With HSE06, we obtain for a Si atom (bonded to 4 O at 1.61 to 1.62 Å; 5.6 Å into the amorphous SiO2 from the interface) in a stack of nitrided SiO₂/4H-SiC(112̄0) (remark: one small model of the interface) a ground-state IAO charge of Si of 1.84 e.

Calculations on a Si atom (bonded to 1 H at 1.46 Å and 3 O at 1.60 to 1.63 Å; 4.8 Å into the amorphous SiO2 from the interface) in a stack of SiO2 on Si(111) with HSE06 (remark: one small model of the interface) yield a ground-state IAO charge of Si of 1.57 e.